Computed values

r2SCAN+rVV10 gives orthorhombic InS a volumetric mass density of 5.15 g cm⁻³, a formation energy with respect to competing phases of -35 meV atom⁻¹ and a cohesive energy of 3.57 eV/atom. Experimentally, it has a density of 5.2 g/cm³ (orthorhombic, 298 K). r2SCAN predicts that GaB₂P₃O₁₂ (space group I-4) has a volumetric mass density of 2.98 g cm⁻³, a formation energy with respect to competing phases of 27 meV atom⁻¹ and a cohesive energy of 5.70 eV/atom. PBE gives Al₃MgLa₂ (space group R-3m) a volumetric mass density of 4.49 g cm⁻³, a formation energy with respect to competing phases of 0 meV atom⁻¹, a cohesive energy of 3.78 eV/atom and a density of states at the Fermi level of 0.55 per eV per atom. r2SCAN+D4 predicts that TiNF (space group I4₁md) has a volumetric mass density of 3.64 g cm⁻³ and a formation energy with respect to competing phases of 180 meV atom⁻¹. r2SCAN+rVV10 predicts that RhI₂Cl (space group C2/m) has a volumetric mass density of 5.50 g cm⁻³, a formation energy with respect to competing phases of 13 meV atom⁻¹ and a cohesive energy of 3.05 eV/atom. r2SCAN gives double perovskite TaLa₂LiO₆ a volumetric mass density of 7.21 g cm⁻³, a formation energy with respect to competing phases of 3 meV atom⁻¹ and a cohesive energy of 6.84 eV/atom. r2SCAN gives CsAuO₂H₂ (space group C2) a volumetric mass density of 5.05 g cm⁻³, a formation energy with respect to competing phases of 38 meV atom⁻¹ and a cohesive energy of 3.44 eV/atom. r2SCAN predicts that BiHgHf (space group P4/nmm) has a volumetric mass density of 12.91 g cm⁻³, a formation energy with respect to competing phases of 37 meV atom⁻¹, a cohesive energy of 3.17 eV/atom and a density of states at the Fermi level of 0.39 per eV per atom. r2SCAN gives ThAs2 (space group Pnma) a volumetric mass density of 8.71 g cm⁻³, a formation energy with respect to competing phases of -14 meV atom⁻¹, a cohesive energy of 5.10 eV/atom and a density of states at the Fermi level of 0.05 per eV per atom. r2SCAN+rVV10 gives IrTeI (space group P2₁/m) a volumetric mass density of 8.68 g cm⁻³ and a cohesive energy of 4.07 eV/atom. r2SCAN+rVV10 gives HfOCl₂ (space group Immm) a volumetric mass density of 5.12 g cm⁻³, a formation energy with respect to competing phases of 169 meV atom⁻¹ and a cohesive energy of 5.67 eV/atom. r2SCAN+rVV10 gives PbICl (space group P4/nmm) a volumetric mass density of 6.74 g cm⁻³, a formation energy with respect to competing phases of 15 meV atom⁻¹ and a cohesive energy of 3.05 eV/atom. r2SCAN predicts that AuLiCs₂O₂ (space group Fmmm) has a volumetric mass density of 5.44 g cm⁻³, a formation energy with respect to competing phases of 44 meV atom⁻¹ and a cohesive energy of 3.26 eV/atom. vdW-DF-cx gives HgBaS₂ (space group Cmc2₁) a volumetric mass density of 6.24 g cm⁻³ and a formation energy with respect to competing phases of 28 meV atom⁻¹. Experimentally, HgBaS2 (Pmc21) has a density of 5.92 g/cm³ (measured density). r2SCAN predicts that OsSi2 (space group C2/m) has a volumetric mass density of 9.65 g cm⁻³, a formation energy with respect to competing phases of 72 meV atom⁻¹, a cohesive energy of 6.23 eV/atom and a density of states at the Fermi level of 0.09 per eV per atom. Experimentally, OsSi2 (orthorhombic, Cmce) has a density of 9.66 g/cm³ (X-ray density, X-ray diffraction). PBE predicts that Os₂SrSi₂ (space group I4/mmm) has a volumetric mass density of 9.48 g cm⁻³, a formation energy with respect to competing phases of -117 meV atom⁻¹, a cohesive energy of 5.96 eV/atom and a density of states at the Fermi level of 0.50 per eV per atom.